Calculations on a neutral In-site vacancy (next to 12 Cu and 4 In) in SnIn$_{3}$Cu$_{8}$ (P3m1, No. 156) (supercell of 36 atoms) with SOGGA yield a density of states N(E) averaged over approximately E$_{F}$ ± 0.4 eV of 0.290 states/eV per atom.

With DFT-LDA, we obtain for the RhCoBaGe$_{2}$ (100) surface (I$\bar{4}$m2, No. 119) (film thickness 4.1 Å) an E$_{vac}$ − E$_{F}$ of 4.35 eV.

Calculations on a (10-11) film of Sn$_{4}$Pd$_{2}$Ir (ca. 11 Å thick, in the ordered crystal's own setting, outermost Sn sites occupied by Ge) with v2-sregTM yield an E$_{vac}$ − E$_{F}$ of 4.60 eV.

Calculations on v_F^× in lacroixite (NaAlPO4F) (supercell size: 48 atoms, reference: pure elements) with r²SCAN+rVV10 yield an E$_{f}$ of 7.13 eV.

With DFT-LDA, we obtain for the (010) surface of Fe2NiB (Pnma) (9.8 Å film) an E$_{vac}$ − E$_{F}$ of 3.71 eV.

Calculations on Al substituting for Co in YCoSn (Pnma) (1 in 8) with r2SCAN meta-GGA yield a density of states N(E) averaged over approximately E$_{F}$ ± 0.4 eV of 0.788 states/eV per atom.

Calculations on the Ti$_{3}$HfAs$_{2}$P$_{2}$ (11$\bar{2}$0) surface (P3m1, No. 156) (film thickness 8.9 Å) with r2SCAN meta-GGA yield a density of states N(E) averaged over approximately E$_{F}$ ± 0.2 eV of 0.569 states/eV per atom.

Calculations on the HgP$_{2}$ (001) surface (P4$_{3}$2$_{1}$2, No. 96) (film thickness 9.8 Å) with HSE06 hybrid DFT yield a surface energy γ of 0.35 J/m^2.

With r2SCAN meta-GGA, we obtain for neutral Al on the Sb site (site 7 of 8) in AlGa$_{4}$In$_{3}$Sb$_{8}$ (Cm, No. 8) (supercell of 48 atoms) a calculated energy gap between occupied and unoccupied states of 0.000 eV.

With r²SCAN+rVV10, we obtain for LuOF (R-3m) (remark: doubtful) an electron effective mass of 0.42 m₀.

Calculations on substitutional As on the P site (site 1 of 2) in HfY$_{5}$P$_{6}$ (C2/m, No. 12) (sublattice concentration 1/18) with DFT (PBEsol) yield a substitutional energy of 0.29 eV.

Calculations on a neutral O interstitial in L12 Pd$_{3}$Cr (supercell of 32 atoms) with DFT (PBEsol) yield a density of states N(E) averaged over approximately E$_{F}$ ± 0.4 eV of 1.131 states/eV per atom, a cell spin magnetic moment of 0.012 Bohr magnetons and a largest local spin magnetic moment μ$_{spin}$ of 2.962 Bohr magnetons.

Calculations on a neutral In-site vacancy (site 2 of 2) in In$_{2}$RbCsO$_{2}$ (Cm, No. 8) (36-atom cell, μ$_{i}$ = μ$_{i}$(pure element)) with r²SCAN+rVV10 (remark: doubtful: it includes the strain energy of another functional's geometry) yield an E$_{f}$ of 1.69 eV.

With DFT (PBEsol), we obtain for substitutional In on the Zn site in Zn$_{2}$Au$_{2}$La (I4/mmm, No. 139) (sublattice concentration 1/10) a density of states N(E) averaged over approximately E$_{F}$ ± 0.4 eV of 0.547 states/eV per atom.

With DFT (PBEsol), we obtain for the Ni$_{3}$Pt$_{2}$ (101) surface (I4/mmm, No. 139) (film thickness 10.6 Å) a density of states N(E) averaged over approximately E$_{F}$ ± 0.2 eV of 1.675 states/eV per atom, a spin polarisation of the electronic states near the Fermi level of -58.81 % and a largest local spin magnetic moment μ$_{spin}$ of 0.876 Bohr magnetons.

Calculations on a neutral W-site vacancy (site 3 of 4) in W$_{4}$NbTa$_{2}$ (Cm, No. 8) (28-atom cell, μ$_{i}$ = μ$_{i}$(pure element)) with rev-vdW-DF2 (remark: doubtful: it includes the strain energy of another functional's geometry) yield an E$_{f}$ of 4.08 eV.

Calculations on the Heusler SnPd$_{2}$Mn (110) surface (film thickness 6.7 Å) with r2SCAN meta-GGA yield a surface energy γ of 1.10 J/m^2.

With HSE06 hybrid DFT, we obtain for the SnAu$_{2}$Mg (110) surface (Fm$\bar{3}$m, No. 225) (film thickness 7.1 Å) (remark: doubtful: it includes the strain energy of another functional's geometry) a surface energy γ of 0.51 J/m^2.

With BEEF-vdW, we obtain for substitutional O on the N site (site 2 of 2) in ZrSc$_{5}$N$_{6}$ (C2/m, No. 12) (sublattice concentration 1/18) a density of states N(E) averaged over approximately E$_{F}$ ± 0.4 eV of 0.171 states/eV per atom.

With r²SCAN+SOC, we obtain for the (101) surface of Ti5ZnSb2 (I4/mcm) (11.4 Å film) (remark: doubtful: it includes the strain energy of another functional's geometry) a surface energy γ of 1.63 J/m^2.

With DFT (PBEsol), we obtain for the (100) surface of AlBP2 (Pmn21) (15.5 Å film) a surface energy γ of 0.55 J/m^2.

With r2SCAN meta-GGA, we obtain for the IrTe$_{5}$ (010) surface (C2/m, No. 12) (film thickness 8.1 Å) an average nearest-neighbour interatomic distance of 2.649 angstrom, a film thickness (nucleus to nucleus) of 6.532 angstrom and a shortest interatomic distance of 2.510 angstrom.

Calculations on substitutional C on the N site (site 2 of 6) in Al$_{2}$ScN$_{3}$ (Cm, No. 8) (with 5.56% carbon) with DFT (PBEsol) yield a calculated largest spacing between adjacent energy levels near the Fermi level of 2.457 eV and a calculated energy gap between occupied and unoccupied states of 0.377 eV.

Calculations on the AlTi$_{2}$C (11$\bar{2}$0) surface (R3m, No. 160) (film thickness 9.1 Å) with HISS yield a density of states N(E) averaged over approximately E$_{F}$ ± 0.2 eV of 0.434 states/eV per atom.

Calculations on gamma-H$_{4}$NI with PET-MAD-S 1.6+D3(BJ) (machine-learned potential) yield a bulk modulus K of 15 GPa. Experimentally, H4NI (8-coordinate, Pm-3m) has a bulk modulus of 18.8 GPa (8-coordinate polymorph).

With SOGGA, we obtain for a neutral Te-on-Pt antisite in a sheet of PtTeCl2 (32-atom cell) an electron affinity χ of 5.09 eV.

With MGGAC, we obtain for Ag$_{2}$SbS$_{3}$ (Imm2, No. 44) (remark: doubtful: the cell's symmetry or starting geometry may have kept it from a lower structure) a density of states N(E) averaged over approximately E$_{F}$ ± 0.2 eV of 0.170 states/eV per atom.

Calculations on the Pt$_{3}$Mg$_{5}$ (100) surface (I4/mcm, No. 140) (film thickness 10.2 Å) with HSE06 hybrid DFT (remark: doubtful) yield a density of states N(E) averaged over approximately E$_{F}$ ± 0.2 eV of 0.320 states/eV per atom.

With r2SCAN meta-GGA, we obtain for TaTiHf$_{2}$N (P4/mmm, No. 123) a unit-cell edge length a of 4.476 angstrom and a unit-cell edge length c of 4.109 angstrom.

With HSE06 hybrid DFT, we obtain for CuKS (Cmcm, No. 63) a unit-cell edge length a of 4.002 angstrom, a b-axis lattice constant of 6.929 angstrom, a unit-cell edge length c of 9.483 angstrom, a ρ$_{calc}$ of 3.402 g/cc, an average nearest-neighbour interatomic distance of 2.643 angstrom and a mean nearest-neighbour (NN) distance of potassium for a coordination number of 12 of 3.310 angstrom.

With r²SCAN+SOC, we obtain for Rh$_{2}$HfLa (P4/mmm, No. 123) a density of states N(E) averaged over approximately E$_{F}$ ± 0.2 eV of 0.762 states/eV per atom and a mean magnitude of the group velocity on the Fermi surface of 3.373 10⁵ m/s.

With vdW-DF3-opt2, we obtain for a neutral Au-site vacancy (7-fold site) in Au$_{2}$Ca$_{2}$Ba (Cmc2$_{1}$, No. 36) (30-atom cell, μ$_{i}$ = μ$_{i}$(pure element)) (remark: doubtful: it includes the strain energy of another functional's geometry) an E$_{f}$ of 1.72 eV.